DFT results

CsBaSrLaMg4Be4Al8N16 (I-4)
functional: DFT (r2SCAN)
theoretical smallest valence-to-conduction band separation at the same k-point: 3.04 eV

monoclinic KHfTi2N4 (potassium hafnium titanium nitride) (P21/m, #11)
functional: DFT (r2SCAN)
B_0: 169 GPa

hexagonal CaNi2Al3 intermetallic (P6/mmm, #191)
functional: DFT (r2SCAN)
formation energy: -0.48 eV atom⁻¹

Pt4Sb (I4/m)
functional: DFT (PBEsol)
density: 18.53 g/cm3
formation energy ΔE_cp relative to the most competing phases: 106 meV atom⁻¹
D(E_F): 0.82 per eV per atom

rhombohedral Ca4IrO6 (calcium iridium oxide) (R-3c, #167)
functional: DFT (r2SCAN)
density: 5.32 g/cm3
formation energy ΔE_cp relative to the most competing phases: 30 meV atom⁻¹
crystal binding energy relative to isolated atoms: 5.55 eV atom⁻¹

Ag11V4O16 (P1), neutral O vacancy
functional: r2SCAN+U
vacancy-induced change in total magnetic moment: 0.80 μB

monoclinic YCo3O6 (yttrium cobalt oxide) (C2/m, #12)
functional: DFT (r2SCAN)
formation energy: -1.96 eV atom⁻¹

orthorhombic Sc2S3 (scandium sulfide) (Fddd, #70)
functional: an optimally tuned hybrid
theoretical energy gap: 2.37 eV
experiment: band gap 2.78 eV

Cu14Hg6CdIn13BS35 (P1)
functional: r2SCANh
theoretical energy gap: 0.77 eV

rhombohedral Sr3IrO6 (strontium iridium oxide) (R-3c, #167)
functional: DFT (r2SCAN)
net magnetic moment μ: 0.00 μ_B/atom

tetragonal WAl intermetallic (P4/nmm, #129), (001) facet, slab: large
functional: DFT (r2SCAN)
ΔE_H2O* (r2SCAN): -0.59 eV
ΔE_NH3* (r2SCAN): -0.86 eV
r²SCAN relative adsorption energy ΔΔE_ads(H2O − NH3): 0.27 eV

monoclinic MgAgGe22O47 (Pm, #6)
functional: DFT (r2SCAN)
formation energy: -1.73 eV atom⁻¹